Crystal & Symmetry & Case & Theory & Λ$_{median}$ of heat-carrying phonons [nm] & Median velocity of the phonons responsible for heat conduction [km/s] & Median relaxation time τ of the heat carriers [ps] \\
\hline
NiIr$_{2}$F$_{9}$ & P321, no. 150 & evaluated at temperature T = 300 K & r²SCAN+U & 23 & 2.6 & 8.9 \\
iron disilicide & Cmce, no. 64 & evaluated at temperature T = 300 K & DFT-r2SCAN & 54 & 4.8 & 11 \\
CrVF$_{6}$ & R$\bar{3}$, no. 148 & evaluated at temperature T = 300 K & r²SCAN+U & 27 & 3.7 & 7.1 \\
Er$_{3}$NiGaS$_{7}$ & P6$_{3}$, no. 173 & evaluated at temperature T = 600 K & DFT-r2SCAN & 17 & 2.2 & 6.6 \\